near-interface V_O, a-Al₂O₃ on bixbyite In₂O₃(001) (site in the amorphous Al₂O₃ film, 3.0 Å off interface 1, CN = 3 (Al)) was studied in HSE (remark: one site in one model; this method missed its lab check), where its A_iso(27Al) of the atom with the highest spin population, q = +1 equals 320.6 MHz.